Calculated properties

MgSnO3 (R3c), at 5 GPa by PBE+D3(BJ) → enthalpy relative to the R32 structure -15.95 meV/atom